Simulation summary

YScAg<sub>4</sub> (100) surface [Cmmm], 10.2 Å film by MACE-MPA-0 (machine-learned potential) => surface energy σ 0.91 J/m²
Ag<sub>2</sub>Nb<sub>3</sub>Se<sub>6</sub>Te (010) surface [Amm2], 10.2 Å film by r²SCAN => surface energy σ 0.79 J/m²
TaNiCu (11-20) surface [P-6m2], 10.3 Å film by HSE (remark: doubtful: it includes the strain energy of another functional's geometry) => surface energy σ 2.45 J/m²
NiAg2Cu4 [I4mm], (100) surface, 6.9 Å film by LDA (remark: doubtful: it includes the strain energy of another functional's geometry) => surface energy σ 1.87 J/m²